Simulation summary

crystal	symmetry	case	theory	remark	result
tetragonal MgZn3Zr4Rh4	#107	uniaxial [001] strain of -0.8%	optB86b-vdW	-	D(E) averaged from about 0.4 eV below to about 0.4 eV above EF 0.633 states/eV per atom
orthorhombic titanium aluminide	#62	-	AM05	-	D(E) averaged from about 0.4 eV below to about 0.4 eV above EF 0.716 states/eV per atom
rhombohedral Pt3SSe5	#146	-	HSE06+D3(BJ)	doubtful: it relaxed to a cell whose proportions differ from the given one's by over 8%	D(E) averaged from about 0.4 eV below to about 0.4 eV above EF 0.162 states/eV per atom
orthorhombic Au3Ag	#65	-	LDA	-	D(E) averaged from about 0.4 eV below to about 0.4 eV above EF 0.292 states/eV per atom
YOs2Si2	I4/mmm	-	PBEsol	-	D(E) averaged from about 0.4 eV below to about 0.4 eV above EF 0.572 states/eV per atom; highest zone-center phonon frequency of the computed cell 435.7 1/cm
orthorhombic NaLi2O9	#44	-	HSE06	-	D(E) averaged from about 0.4 eV below to about 0.4 eV above EF 0.202 states/eV per atom; alloy formation enthalpy from the Imm2 parent compounds LiO3 and NaO3 1.760 meV per atom
monoclinic NbTe3Se8	#12	-	HLE17	-	D(E) averaged from about 0.4 eV below to about 0.4 eV above EF 0.409 states/eV per atom
trigonal Mg2CdZn3Te6	#156	-	LDA	-	D(E) averaged from about 0.4 eV below to about 0.4 eV above EF 0.406 states/eV per atom